Calculated properties

C1 N1 Ti2 (I41/amd), Ga diffusion by exchange with a vacancy, ordered compound, not a random alloy, X_Ti–V_Ti pair (X = migrating atom)
functional: RPBE on r²SCAN geometries
remark: the same calculation in r2SCAN missed its lab check; diffusion in real samples may be far faster
activation energy of diffusion with equilibrium vacancies (against bulk Ti): 8.92 eV

Al (Fm-3m), Na diffusion by exchange with a vacancy, on the Al sublattice, in a pair with one Al vacancy
functional: optB86b-vdW on r²SCAN geometries
remark: the same calculation in r2SCAN missed its lab check on differences between solutes
activation energy of diffusion with equilibrium vacancies: 1.01 eV
activation energy of diffusion at a fixed vacancy concentration: 0.48 eV

C1 Mo2 (Pbcn), Be diffusion by exchange with a vacancy, on the Mo site, paired with a V_Mo, axes a < c < b, rich limits from the pure elements or spontaneous vacancy formation, competing phases ignored
functional: RPBE on r²SCAN geometries
remark: the same calculation in r2SCAN missed its lab check; diffusion in real samples may be far faster
activation energy of diffusion with equilibrium vacancies (Mo-rich): 4.57 eV
activation energy of diffusion with equilibrium vacancies (C-rich): 4.29 eV

Ru1 Si1 (Pm-3m), In diffusion by exchange with a vacancy, Si-substitutional, in a pair with V_Si, rich limits at Δμi = 0 or zero vacancy formation energy, whichever is reached first, without other compounds
functional: RPBE on r²SCAN geometries
remark: the same calculation in r2SCAN missed its lab check; diffusion in real samples may be far faster
activation energy of diffusion with equilibrium vacancies (Ru-rich): 1.92 eV
activation energy of diffusion with equilibrium vacancies (Si-rich): 2.39 eV

Pd2 Si1 (P-62m), Cr diffusion by exchange with a vacancy, Pd-substitutional, in a pair with V_Pd, rich limits at Δμi = 0 or zero vacancy formation energy, whichever is reached first, without other compounds
functional: r2SCAN
remark: this method missed its lab check; diffusion in real samples may be far faster
activation energy of diffusion with equilibrium vacancies (Pd-rich): 2.62 eV
activation energy of diffusion with equilibrium vacancies (Si-rich): 1.59 eV

Ni2Al3 (P-3m1), Os migration by the vacancy mechanism, on Al's site, paired with a vacancy of Al, rich limits set by the pure elements or spontaneous vacancies, ignoring other compounds
functional: r2SCAN
remark: this method missed its lab check; diffusion in real samples may be far faster
activation energy of diffusion with equilibrium vacancies (Ni-rich): 3.35 eV
activation energy of diffusion with equilibrium vacancies (Al-rich): 4.41 eV